Formula, Method, Result
"TiN on 2.75 nm HfO2 and 0.4 nm SiO2, cap plane with 2 Sc, oxygen plane with 3 vacant, contact plane with 4 vacant, second plane with 1 O", drift-diffusion with the PBEsol/HSE06 barrier, threshold voltage (Vt) 0.594 V; sheet carrier concentration in the channel 1.64 10¹²/cm²
TiC/HfO2 (2.1 nm)/SiO2 (0.5 nm) gate stack with 3 vacancies in the oxygen plane and 4 in the contact plane, our DFT code (r²SCAN), threshold voltage (Vt) 0.847 V; log₁₀ of the gate current density J_g -8.96 A/cm²; EWF 5.05 eV
"MoC deposited on a bilayer of 2.5-nm-thick HfO2 atop 0.7-nm-thick SiO2, with 2 Al incorporated in the capping plane", VASP (PBE), threshold voltage (Vt) 0.0588 V; log₁₀ of the gate current density J_g -5.86 A/cm²; sheet carrier concentration in the channel 8.94 10¹²/cm²; EWF 4.27 eV
WC gate on 2.4-nm-thick HfO2 and 0.7-nm-thick SiO2 with a capping plane containing 1 Sc and an oxygen plane containing 3 N, drift-diffusion with the PBEsol/HSE06 barrier, threshold voltage (Vt) 0.349 V